Calculated properties

We ran GGA-PBE on Nb2AsP (Imm2) (-0.5% biaxial strain in the (001) plane) and found that its longest As–neighbour distance in the first coordination sphere is 2.626 Å and its strain perpendicular to the (001) plane is 0.489 %.